DFT results

crystal & symmetry & theory & ionization energy [eV] \\
\hline
β-rubidium carbonate (010) surface & Pnma & r2SCAN & 3.92 \\
betaII-lithium zinc silicate (010) surface & - & r2SCAN & 6.16 \\